formula, symmetry, system, measured, method, remark, result
tetragonal MoPt2Cu, P4/mmm, -, -, EAM (force field), -, G_H 47.29 GPa; Young's modulus (Voigt–Reuss–Hill average) 131.3 GPa; second-order elastic constant C11 297.1 GPa; second-order elastic constant C12 122.3 GPa; second-order elastic constant C13 179.5 GPa; second-order elastic constant C33 207.4 GPa
trigonal Cs3As2Cl9, P-3m1, "neutral Cs vacancy defect (VCs) (site 2 of 2), 28-atom cell, from the pure elements", -, DFT-PBEsol, -, E_form 4.59 eV
ScInTe2, -, "(10-10) slab, about 11 Å thick (on the ordered crystal's own axes), with Tl for the outermost In", -, MS-B86bl, -, calculated band-gap energy 0.00 eV
(11-20)-oriented trigonal La2LuScO6 surface, P3m1, 5.6 Å film, -, DFT (r2SCAN), -, IP 4.11 eV
TaPt2Si3, Pmc21, "(010) surface, 9.3 Å film", -, hybrid DFT (HSE06), -, calculated band-gap energy 0.00 eV
MgGeAs2, I-42d, "Co substituting for Ge, 1 in 10", -, DFT (r2SCAN), -, net μ_spin per cell 3 μ_B; maximum spin magnetic moment on a single atom 2.063 μ_B
1T-tantalum disulfide, -, -, -, r2SCAN+D3(BJ), -, N(E) within ~0.4 eV of E_F 0.438 states/eV per atom
rhombohedral W3PN2, R32, -, -, r2SCAN-L, doubtful: the cell and its end members may not have kept one structure, formation energy referenced to the P-6m2 phases of WN and WP 236.3 meV per atom
SrSn2Ge2, P-3m1, -, -, DFT (r2SCAN), -, V/N 28.1 A^3/atom
Fe2Si, P-3m1, "Cu substituting for Fe (next to 3 Fe and 5 Si), 1 in 24", -, DFT-PBEsol, -, unit-cell parameter a 3.887 Å; c lattice constant 4.795 Å; average bond length at the dopant site (8 nearest neighbors) 2.410 Å; relative change in mean atomic volume 0.596 %
orthorhombic RhMoO5, Pmma, -, -, DFT (r2SCAN), -, N(E) within ~0.4 eV of E_F 0.296 states/eV per atom; DOS spin polarization near E_F 14.73 %; maximum spin magnetic moment on a single atom 0.301 μ_B
(100)-oriented tetragonal VW8 surface, I4/mmm, 18.8 Å film, -, DFT (r2SCAN), -, calculated band-gap energy 0.00 eV
MnP-type vanadium monosulfide, -, -, VS (phase not stated): formation enthalpy -0.976 eV/atom (298 K), DFT (LDA), doubtful: it includes the strain energy of another functional's geometry, E_form -1.15 eV/atom
nickel disulfide, -, "Pt replacing Ni (PtNi) in a sheet, 1 in 8", -, hybrid DFT (HSE06), doubtful: it includes the strain energy of another functional's geometry, substitution energy 0.03 eV
TiAl2, Pmmn, "(010) surface, 7.5 Å film", -, SevenNet-0 (machine-learned potential), -, surface energy γ 1.17 J/m^2
Zr4NbC5, I4/mmm, -, -, hybrid DFT (HSE06), -, E_form -0.95 eV/atom
tetragonal YPd4Sb2, P4_2/mnm, -, -, DFT-PBEsol, -, second-order elastic constant C33 214.0 GPa; second-order elastic constant C44 46.23 GPa; Poisson's ratio ν_H in the Hill approximation 0.373; longitudinal wave velocity of the polycrystalline aggregate 4.415 km/s; transverse sound velocity v_t of the polycrystalline aggregate 1.989 km/s; θ_D^el 251.8 K
(010)-oriented monoclinic CaAs2 surface, P2_1/m, 9.4 Å film, -, HLE17, -, work function φ 4.92 eV
Sc5Ir3, P63/mcm, "neutral O interstitial, 32-atom cell", -, hybrid DFT (HSE06), -, N(E) within ~0.4 eV of E_F 0.566 states/eV per atom
trigonal MoVTe4, P-3m1, "In replacing vanadium (In_V), 1 in 6", -, r2SCAN+rVV10, -, unit-cell parameter a 3.596 Å; c lattice constant 28.30 Å; average bond length at the dopant site (6 nearest neighbors) 2.960 Å; relative change in mean atomic volume 1.947 %
triclinic AgInZrTe3, P-1, "As replacing Te (AsTe) (3-fold site), 1 in 18", -, DFT-PBEsol, -, unit-cell parameter a 4.061 Å; b lattice parameter 8.633 Å; c lattice constant 9.894 Å; average bond length at the dopant site (3 nearest neighbors) 2.641 Å; relative change in mean atomic volume -1.553 %
MnPd8, I4/mmm, "(110) surface, 11.6 Å film", -, WC, doubtful: it includes the strain energy of another functional's geometry, surface energy γ 1.88 J/m^2
(001)-oriented monoclinic UPb2TeO8 surface, P2_1/c, 11.9 Å film, -, hybrid DFT (HSE06), -, surface energy γ 0.54 J/m^2
RbLiSnF6, P312, "neutral H interstitial, 27-atom cell", -, N12, -, net μ_spin per cell 1 μ_B; maximum spin magnetic moment on a single atom 0.365 μ_B